At the PBEsol on HSE06 geometries level, the Ca–Cl complex (Ca_Al–Cl_O) in α-Al₂O₃ (spin-1/2 center with charge +1 and roughly C1 symmetry) shows a net spin on all the Al atoms of -0.01 electrons, a net spin on all the Ca atoms of 0.02 electrons, a net spin on all the Cl atoms of 0.01 electrons and a net spin on all the O atoms of 0.98 electrons.
According to PBEsol on HSE06 geometries, Be on Al's site next to Si on Al's site in wurtzite AlN (space group P63mc) (charge +1, spin 1/2, about Cs symmetry) has a net spin on all the Al atoms of 0.02 electrons, a net spin on all the Be atoms of 0.01 electrons, a net spin on all the N atoms of 0.96 electrons and a net spin on all the Si atoms of 0.00 electrons.